DFT results

NbAs [Cmcm]
functional: DFT-r2SCAN
unscreened Drude plasma energy: 3.31 eV
smallest principal Drude plasma energy ħω_p: 3.13 eV
lowest bulk plasmon energy: 20.99 eV
solar absorptance of an opaque sample: 46 %
luminous transmittance T_lum for a 10 nm thin film: 22 %
spectral extent of optical hyperbolicity: 0.00 eV

Sc-Zr-Fe compound ScZrFe2 [P4/mmm]
functional: DFT-r2SCAN
unscreened Drude plasma energy: 5.00 eV
smallest principal Drude plasma energy ħω_p: 4.82 eV
lowest bulk plasmon energy: 13.84 eV
solar absorptance of an opaque sample: 44 %
luminous transmittance T_lum for a 10 nm thin film: 27 %
spectral extent of optical hyperbolicity: 0.00 eV

Sr2Pt4CuAl3 [P-4m2]
functional: DFT-r2SCAN
unscreened Drude plasma energy: 4.66 eV
smallest principal Drude plasma energy ħω_p: 3.22 eV
lowest bulk plasmon energy: 11.92 eV
localised surface plasmon Q factor (−ε1/ε2) for 633 nm light: 0.49
solar absorptance of an opaque sample: 34 %
luminous transmittance T_lum for a 10 nm thin film: 33 %

La3PSe2 [C2/m]
functional: r2SCAN+rVV10
unscreened Drude plasma energy: 4.03 eV
smallest principal Drude plasma energy ħω_p: 3.78 eV
lowest bulk plasmon energy: 1.72 eV
width of the transparent window on the high-energy side of the plasmon: 0.02 eV
solar absorptance of an opaque sample: 53 %
luminous transmittance T_lum for a 10 nm thin film: 80 %

Ti-Fe-Ni-Pt compound TiFeNiPt [Pmmm]
functional: DFT-r2SCAN
unscreened Drude plasma energy: 3.78 eV
lowest bulk plasmon energy: 11.93 eV
solar absorptance of an opaque sample: 39 %
luminous transmittance T_lum for a 10 nm thin film: 10 %
spectral extent of optical hyperbolicity: 0.00 eV
avg. Im ε_inter for λ from 800 to 2500 nm: 27

Co5AuS8 (cobalt gold sulfide) [F-43m]
functional: DFT-r2SCAN
unscreened Drude plasma energy: 1.79 eV
lowest bulk plasmon energy: 22.74 eV
solar absorptance of an opaque sample: 57 %
luminous transmittance T_lum for a 10 nm thin film: 30 %
avg. Im ε_inter for λ from 800 to 2500 nm: 17

IrInGe (iridium indium germanide) [Pnma]
functional: DFT-r2SCAN
unscreened Drude plasma energy: 4.45 eV
smallest principal Drude plasma energy ħω_p: 4.13 eV
lowest bulk plasmon energy: 16.94 eV
solar absorptance of an opaque sample: 43 %
luminous transmittance T_lum for a 10 nm thin film: 28 %
spectral extent of optical hyperbolicity: 0.00 eV

Ca-Y-Rh compound CaYRh2 [P4/mmm]
functional: DFT-r2SCAN
unscreened Drude plasma energy: 5.87 eV
smallest principal Drude plasma energy ħω_p: 5.82 eV
lowest bulk plasmon energy: 10.55 eV
localised surface plasmon Q factor (−ε1/ε2) for 633 nm light: 0.60
solar absorptance of an opaque sample: 38 %
luminous transmittance T_lum for a 10 nm thin film: 42 %

PrNiO3 [R-3c]
functional: r2SCAN+U
unscreened Drude plasma energy: 2.91 eV
smallest principal Drude plasma energy ħω_p: 2.86 eV
lowest bulk plasmon energy: 10.29 eV
solar absorptance of an opaque sample: 71 %
luminous transmittance T_lum for a 10 nm thin film: 74 %
spectral extent of optical hyperbolicity: 0.00 eV

La-Au-In-Sn compound LaAu2InSn [P4/nmm]
functional: DFT-r2SCAN
unscreened Drude plasma energy: 4.79 eV
smallest principal Drude plasma energy ħω_p: 4.53 eV
lowest bulk plasmon energy: 11.67 eV
solar absorptance of an opaque sample: 43 %
luminous transmittance T_lum for a 10 nm thin film: 26 %
spectral extent of optical hyperbolicity: 0.00 eV

Y-Pd-Ag compound Y6PdAg5 [Cmmm]
functional: DFT-r2SCAN
unscreened Drude plasma energy: 4.70 eV
smallest principal Drude plasma energy ħω_p: 4.57 eV
lowest bulk plasmon energy: 11.45 eV
localised surface plasmon Q factor (−ε1/ε2) for 633 nm light: 0.51
solar absorptance of an opaque sample: 38 %
luminous transmittance T_lum for a 10 nm thin film: 52 %

La-Pt-Au compound LaPt2Au3 [P6/mmm]
functional: DFT-r2SCAN
unscreened Drude plasma energy: 3.68 eV
smallest principal Drude plasma energy ħω_p: 3.15 eV
lowest bulk plasmon energy: 23.66 eV
localised surface plasmon Q factor (−ε1/ε2) for 633 nm light: 0.26
solar absorptance of an opaque sample: 35 %
luminous transmittance T_lum for a 10 nm thin film: 25 %

Nb-W compound Nb8W [I4/mmm]
functional: DFT-r2SCAN
unscreened Drude plasma energy: 7.38 eV
smallest principal Drude plasma energy ħω_p: 6.94 eV
lowest bulk plasmon energy: 10.59 eV
localised surface plasmon Q factor (−ε1/ε2) for 633 nm light: 0.11
solar absorptance of an opaque sample: 31 %
luminous transmittance T_lum for a 10 nm thin film: 20 %

Pt-Cu-Zn-Sn compound PtCuZn3Sn2 [P63/mmc]
functional: DFT-r2SCAN
unscreened Drude plasma energy: 5.63 eV
smallest principal Drude plasma energy ħω_p: 4.38 eV
lowest bulk plasmon energy: 13.77 eV
localised surface plasmon Q factor (−ε1/ε2) for 633 nm light: 0.42
solar absorptance of an opaque sample: 32 %
luminous transmittance T_lum for a 10 nm thin film: 15 %

Sr-Ca-Au compound SrCa4Au5 [P4/mmm]
functional: DFT-r2SCAN
unscreened Drude plasma energy: 6.10 eV
smallest principal Drude plasma energy ħω_p: 5.90 eV
lowest bulk plasmon energy: 10.79 eV
localised surface plasmon Q factor (−ε1/ε2) for 633 nm light: 1.1
solar absorptance of an opaque sample: 32 %
luminous transmittance T_lum for a 10 nm thin film: 60 %

Mg-Pd compound Mg5Pd [Cmmm]
functional: DFT-r2SCAN
unscreened Drude plasma energy: 6.69 eV
smallest principal Drude plasma energy ħω_p: 6.09 eV
lowest bulk plasmon energy: 11.54 eV
localised surface plasmon Q factor (−ε1/ε2) for 633 nm light: 0.80
solar absorptance of an opaque sample: 25 %
luminous transmittance T_lum for a 10 nm thin film: 18 %

HfSe (hafnium selenide) [P63/mmc]
functional: DFT-r2SCAN
unscreened Drude plasma energy: 3.58 eV
lowest bulk plasmon energy: 20.63 eV
solar absorptance of an opaque sample: 47 %
luminous transmittance T_lum for a 10 nm thin film: 28 %
spectral extent of optical hyperbolicity: 0.00 eV
avg. Im ε_inter for λ from 800 to 2500 nm: 31

Y-Pt compound Y2Pt3 [C2/m]
functional: DFT-r2SCAN
unscreened Drude plasma energy: 3.70 eV
smallest principal Drude plasma energy ħω_p: 3.25 eV
lowest bulk plasmon energy: 12.43 eV
solar absorptance of an opaque sample: 44 %
luminous transmittance T_lum for a 10 nm thin film: 26 %
spectral extent of optical hyperbolicity: 0.00 eV

Y2Pt4AuSi3 (yttrium platinum gold silicide) [P-4m2]
functional: DFT-r2SCAN
unscreened Drude plasma energy: 4.52 eV
smallest principal Drude plasma energy ħω_p: 3.58 eV
lowest bulk plasmon energy: 16.88 eV
localised surface plasmon Q factor (−ε1/ε2) for 633 nm light: 0.51
solar absorptance of an opaque sample: 41 %
luminous transmittance T_lum for a 10 nm thin film: 43 %

SrPd2Au [R-3m]
functional: DFT-r2SCAN
unscreened Drude plasma energy: 3.02 eV
smallest principal Drude plasma energy ħω_p: 2.81 eV
lowest bulk plasmon energy: 7.37 eV
localised surface plasmon Q factor (−ε1/ε2) for 633 nm light: 0.15
solar absorptance of an opaque sample: 44 %
luminous transmittance T_lum for a 10 nm thin film: 25 %

Th-Pd compound Th2Pd [I4/mcm]
functional: DFT-r2SCAN
unscreened Drude plasma energy: 3.89 eV
lowest bulk plasmon energy: 12.56 eV
localised surface plasmon Q factor (−ε1/ε2) for 633 nm light: 0.58
solar absorptance of an opaque sample: 28 %
luminous transmittance T_lum for a 10 nm thin film: 16 %
spectral extent of optical hyperbolicity: 0.00 eV

Sr-Ag-Au compound Sr3Ag3Au8 [Immm]
functional: DFT-r2SCAN
unscreened Drude plasma energy: 4.40 eV
smallest principal Drude plasma energy ħω_p: 3.62 eV
localised surface plasmon Q factor (−ε1/ε2) for 633 nm light: 0.82
solar absorptance of an opaque sample: 36 %
luminous transmittance T_lum for a 10 nm thin film: 39 %
spectral extent of optical hyperbolicity: 0.00 eV

LaYAu2Si2 [P-3m1]
functional: DFT-r2SCAN
unscreened Drude plasma energy: 2.87 eV
smallest principal Drude plasma energy ħω_p: 1.75 eV
lowest bulk plasmon energy: 13.76 eV
localised surface plasmon Q factor (−ε1/ε2) for 633 nm light: 0.20
solar absorptance of an opaque sample: 49 %
luminous transmittance T_lum for a 10 nm thin film: 39 %

AgBiAuSe3 (silver bismuth gold selenide) [P21/m]
functional: r2SCAN+rVV10
unscreened Drude plasma energy: 3.14 eV
smallest principal Drude plasma energy ħω_p: 2.29 eV
lowest bulk plasmon energy: 15.36 eV
solar absorptance of an opaque sample: 57 %
luminous transmittance T_lum for a 10 nm thin film: 30 %
spectral extent of optical hyperbolicity: 0.00 eV